Crystal; Space group; Method; Magnetization M [μB/atom]
TiTa3Nb4; P4/mmm; DFT (r2SCAN); 0.15
CuCoMnO4; P4122; r2SCAN+U; 0.43
intermetallic NiIr₄Ga₃; I4/mmm; DFT (r2SCAN); 0.21
Li₄MnCl₆F; I4̄m2; r2SCAN+U; 0.33
SrCa₂GeN; P4/mmm; DFT (r2SCAN); 0.00
Ba₃ZnW₂O₉ (barium zinc tungsten oxide); C2; r2SCAN+U; 0.00
intermetallic Hf₃Co₈In; P3m1; DFT (r2SCAN); 0.87
intermetallic TiIn; P4/mmm; DFT (r2SCAN); 0.00
ZnP3O9; Cc; DFT (r2SCAN); 0.08
Sr2PtScO6; Fm-3m; DFT (r2SCAN); 0.10
MnPd5Zn6; Immm; DFT (r2SCAN); 0.31
tetragonal cerium niobate; -; r2SCAN+U; 0.17
intermetallic SrCoIn₆; P4/mmm; DFT (r2SCAN); 0.00
intermetallic Zr₂Ni₉Ga; P4/mmm; DFT (r2SCAN); 0.04
ScNi₂RhB (scandium nickel rhodium boride); P4/mmm; DFT (r2SCAN); 0.00
intermetallic VFe₁₄Zn; Cmmm; DFT (r2SCAN); 2.10